Compound; Space group; System; Method; Result
SnSi5C6; #156; uniaxial [0001] strain of +4.5%; GGA-PBEsol; theoretical band gap E_g 0.5 eV
GaB5N3Sb3; #5; -; PBE+D3(BJ); mean radius of the first coordination shell around the gallium site 2.018 Å